First-principles data

Formula, Symmetry, Case, Method, Result
hexagonal MnPdSi, P-62m, "(10-10) surface plane, terminated by Mn over Si", r²SCAN, surface energy 1.72 J/m²
Ni2AuSn4, R-3m, "(0001) surface, ending in Sn over Ni", r²SCAN, outer atoms move out from slab middle (Sn) -0.04 Å
Mg2HgZnSe4, I-42m, "(110) surface, ending in HgZnSe2 over Se, from the bulk band edges", r2SCAN+rVV10, ionization potential 6.39 eV
monoclinic NaNd2OsO6, P2_1/c, "(11-3) surface plane, terminated by O over 2 O", r²SCAN, outer atoms move out from slab middle (O) -0.18 Å
GeSe0.5S1.5, I-42d, configurationally random alloy, r2SCAN+rVV10, volume 24.3 Å³ per atom
Li2TiF6, P42/mnm, "(001) surface, ending in LiF2 over TiF2", r²SCAN, outer atoms move out from slab middle (F) -0.03 Å; outer atoms move out from slab middle (Li) -0.20 Å
orthorhombic barium digermanate (BaGe2O5), Cmce, "N atom occupying an O lattice site, 8f site, fractional coordinates 0, 0.17, 0.4", r2SCAN with HSE06 band edges, emission width at 300 K (electron capture at charge 0) 0.61 eV
gallium(III) arsenide (GaAs), -, complex of a B atom occupying a Ga lattice site and a Se atom occupying an As lattice site, HSE, binding energy (positive if they attract) (B_Ga(0) + Se_As(+1) → B_Ga–Se_As(+1)) -0.24 eV